First-principles data

1. silicon dioxide(010) (Cc), t_film = 13.1 Å: HSE06@PBE electron affinity (EA) 4.30 eV [experiment: SiO2 (amorphous): electron affinity = 0.9 eV (300 K, approximate)]
2. In₂CTe(11-20) (R3m), t_film = 6.0 Å: PBE+D3(BJ) electron affinity (EA) 4.35 eV